Simulation summary

formula, space group, case, functional, remark, result
ordered Hf0.8Zr0.2Se1.2Te0.8, "P3m1, No. 156", "neutral Se interstitial (Se_{i}), 45-atom simulation cell, with respect to the elemental phases", HSE06+D3(BJ), doubtful: it includes the strain energy of another functional's geometry, formation energy E_f 1.01 eV
BaScAs, "P4/nmm, No. 129", -, PET-MAD-S 1.6 (machine-learned potential), -, atomic volume 32.9 Å³ per atom
CdZn3Se2Te2, R3m, "neutral Se vacancy (next to 4 Zn), 32-atom cell, from the pure elements", r2SCAN, -, formation energy E_f 3.62 eV
SrRhAs(001) slab, "P2_13, No. 198", 6.5 Å thick layer, mBEEF, -, WF 3.38 eV
Y2Ge, "P31m, No. 157", "neutral vacant Ge site (VGe) (site 1 of 2), 27-atom host supercell", PBEsol, -, N(E) within ~0.4 eV of EF 1.287 states/eV per atom
Li10CuAgO8, "C2/m, No. 12", -, evGW@r2SCAN, -, median energy of optical transitions 9.141 eV
Sn2BiSb3Te8, "R3m, No. 160", -, r2SCAN+rVV10, -, unit cell dimension a 4.353 angstrom; cell length c 84.28 angstrom
Ga2Te2S3, "C2/m, No. 12", -, rev-vdW-DF2, doubtful: the cell and its end members may not have kept one structure, enthalpy of mixing ΔH_mix from the C2/m end members Ga2Te5 and Ga2S5 -4.774 meV atom⁻¹